transition-state theory on r²SCAN+rVV10 predicts that bis(ethylcyclopentadienyl)ruthenium adsorbed on a full inhibitor layer of butanethiol (bound by BuSH → C4H9S* + ½ H2; 5.0 per nm²) on O-precovered Mo(110) (θ = 0.5 ML, threefold hollows, 2×1 structure) (in-plane cell area 1.82 nm²) (remark: not checked against measurements; with estimated vibrations) has an Arrhenius activation energy of molecular desorption at 250 °C of 0.72 eV, a log₁₀ of the Arrhenius prefactor for desorption of the intact molecule, in s⁻¹, at 250 °C of 18.2, a log10 of the rate constant for non-dissociative desorption in s⁻¹ at 150 °C of 9.7, a log10 of the rate constant for non-dissociative desorption in s⁻¹ at 250 °C of 11.3 and a log10 of the rate constant for non-dissociative desorption in s⁻¹ at 350 °C of 12.4.
transition-state theory on rev-vdW-DF2//r²SCAN+rVV10 predicts that dichlorobis(cyclopentadienyl)hafnium adsorbed on disordered RuO₂/Ru(0001) with 3.8 OH nm⁻², a stand-in for ruthenium's native oxide (in-plane cell area 1.57 nm²) (remark: not checked against measurements; includes a rearrangement of the surface; its electronic state is in doubt; one patch of a glass that a learned potential made) has an Arrhenius activation energy of molecular desorption at 250 °C of 1.12 eV, a log10 of the rate constant for non-dissociative desorption in s⁻¹ at 150 °C of 4.9, a log10 of the rate constant for non-dissociative desorption in s⁻¹ at 250 °C of 7.5, a log10 of the rate constant for non-dissociative desorption in s⁻¹ at 350 °C of 9.2 and a log10 of the rate constant for non-dissociative desorption in s⁻¹ at 450 °C of 10.4.